Calculated properties

[r²SCAN] GeSi₃ in P-4m2, tetragonal: volume = 20.7 Å³/atom
[LDA] ThCr2Si2-type ScCo₂Si₂: volume = 13.0 Å³/atom
[HSE06] CaSn3PbS5 in Imm2: volume = 24.9 Å³/atom
[rev-vdW-DF2] Hf5C in R-3m: volume = 19.5 Å³/atom